Sr2Cu3O5 (Cmmm) was studied in r2SCAN, where its calculated band gap Eg equals 0.60 eV.